1. BeTl2SiTe4 (space group I-42m): r2SCAN+SOC (remark: doubtful: it includes the strain energy of another functional's geometry) formation energy -0.27 eV/atom
2. Fe4Co5Ni7 (space group P2/m): r2SCAN+rVV10 density of states within about 0.4 eV of the Fermi level 0.642 states/eV per atom, spin polarisation near the Fermi level -59.12 %, largest spin moment on one atom 3.078 μB
3. (110)-oriented Rb3CrH6 surface (space group Fm-3m), 12.3 Å film: PBEsol+DMFT largest lasting moment of a d shell in the paramagnet 3.320 μB, largest instantaneous moment of a d shell 3.495 μB
4. CoPd6Zn (space group P4/mmm), neutral H_i center, 32-atom cell, from the pure elements: PET-OMat-S (machine-learned potential) formation energy -0.13 eV